DFT results

We ran PBE on NaZnH3 (Pm-3m, no. 221) and found that its enthalpy of formation is -0.01 eV per atom.
When MnGeF6 (R-3, no. 148) is calculated with r²SCAN+U, the enthalpy of formation is -2.82 eV per atom.
We ran r2SCAN on MgBeC4 (P4_2/nnm, no. 134) and found that its enthalpy of formation is 0.37 eV per atom.
When Mn2Cr2VSe6 (R-3, no. 148) is calculated with r2SCAN, the enthalpy of formation is -0.91 eV per atom.
When Ca2YInS4 (C2/m, no. 12) is calculated with HSEsol, the enthalpy of formation is -1.91 eV per atom.
When CaPt2Cu3 (P6/mmm, no. 191) is calculated with r2SCAN, the enthalpy of formation is -0.44 eV per atom.
We ran r2SCAN on LaCuSb2 (P4/nmm) and found that its enthalpy of formation is -0.83 eV per atom.
When LuMn2Si2 (I4/mmm, no. 139) is calculated with r2SCAN, the enthalpy of formation is -0.61 eV per atom.